Crystal & Symmetry & Theory & Result \\
\hline
Sn2CuTlS4 & Cmcm & r2SCAN & ε_1 at 633 nm 5.3; ε″(633 nm) 4.5 \\
WNb2MnLi4O12 & P1 & r2SCAN+U & average on-site plus induced spin moment μ_s per Mn 3 μB \\
SnRu6Ta5 & P2/m & r2SCAN & unscreened intraband plasma energy 3.28 eV; minimum Drude plasma frequency over polarization directions 2.37 eV; lowest plasmon energy 15.29 eV; solar absorptivity of the opaque material 44 %; luminous transmittance of a 10 nm thick film 15 %; hyperbolic spectral bandwidth Δ(ħω) 0.00 eV \\
NiLa2GeN & P21/m & r2SCAN & La 5d PDOS per atom integrated over occupied states 1.8; occupied La 5d band centre relative to E_F -2.20 eV; La 4f PDOS per atom integrated over occupied states 0.2; occupied La 4f band centre relative to E_F -1.74 eV; Ni 3d PDOS per atom integrated over occupied states 8.7; occupied Ni 3d band centre relative to E_F -1.83 eV \\
Ir3Mg2Ge2 & R-3m & r2SCAN & Ir 5d partial density of states at the Fermi level per eV per Ir atom 0.52; Ge 4s partial density of states at the Fermi level per eV per Ge atom 0.046; Ge 4p partial density of states at the Fermi level per eV per Ge atom 0.36 \\
elpasolite-type InAgCs2F6 & - & r2SCAN & formation energy from the elements -2.64 eV atom⁻¹ \\
CuPdNi & I4mm & r2SCAN & local magnetic moment on Ni 0.80 μB \\
SnSc6P2Se3 & C2/m & r2SCAN & calculated fundamental gap including spin–orbit effects 0.00 eV \\
AlInPd2Ba & P4/nmm & r2SCAN & CIELAB lightness L* 86; color coordinate a* -4; CIE 1976 b* coordinate 16; CIELAB chroma 17 \\
LiMn2P2O8 & P21 & r2SCAN+U shifted to the HSE06 gap & long-wavelength index of refraction 2.39; electronic part of the relative permittivity (ε_el) 5.73; Δn (long-wavelength limit) 0.792; Δn(589 nm) 1.591; photon energy hν at the 1 per micron onset of direct absorption 1.17 eV; calculated energy difference ΔE (absorption onset minus band gap) 0.28 eV \\
UAsP & P4/nmm & r2SCAN & U spin moment magnitude (with SOC) 1.59 μB \\
Sr2Au4In3Al & P-4m2 & r2SCAN & CIELAB lightness L* 87; color coordinate a* -3; CIE 1976 b* coordinate 6; CIELAB chroma 6 \\